Ti_Sc substitutional defect at the coincidence interface between Al₃Sc(111) and O-terminated SiO₂(0001) (α-quartz), one solute atom per 0.87 nm², matched at 3:4 surface cells, rotated by 30°, SiO2 strained by 1.7% and 1.7% | RPBE (remark: the same calculation in r2SCAN missed its lab check; an idealized interface, with no sites tried inside the SiO2; the partner has distorted; a lower structure may exist; the conductor would break within itself first; the fracture surfaces are metastable; the bare oxygen-rich face may have a lower form) | Δ(2γ_int) per solute atom in the Rice-Wang model, solute on the Al₃Sc fracture surface (negative = embrittling): 0.16 eV
Sn at the Ir/β-Si₃N₄ coincidence phase boundary, (111) plane of Ir against (0001) plane of β-Si₃N₄, one solute atom per 1.60 nm², matched at 25:3 surface cells, rotated by 30°, Si3N4 strained by 3.2% and 3.2% | RPBE (remark: the same calculation in r2SCAN missed its lab check; an idealized interface, with no sites tried inside the Si3N4; the fracture surfaces are metastable; includes a transfer of charge that parted faces wouldn't have) | Δ(2γ_int) per solute atom in the Rice-Wang model, solute on the Si₃N₄ fracture surface (negative = embrittling): 0.43 eV
Ag at the Σ5 (210)[001] symmetric tilt grain boundary in bcc W, one solute atom per 0.90 nm² | GGA-PBEsol (remark: only its sign in r2SCAN was checked against measurements) | Rice-Wang embrittlement energy per solute atom, signed negative for embrittlers and positive for cohesion enhancers, solute not redistributed after cleavage: -0.48 eV
Ni substituting for Si at the coincidence interface of Si-terminated CoSi2(111) with β-Si3N4(0001), one solute atom per 0.49 nm², matched at 4:1 surface cells, rotated by 0°, Si3N4 strained by -1.2% and -1.2% | r²SCAN (remark: this method missed its lab check; an idealized interface, with no sites tried inside the Si3N4; depends on the coverage, as the cell is narrow; the fracture surfaces are metastable) | Δ(2γ_int) per solute atom in the Rice-Wang model, solute on the CoSi₂ fracture surface (negative = embrittling): -0.51 eV | change in work of separation per unit area, solute on the CoSi₂ fracture surface: -0.17 J m-2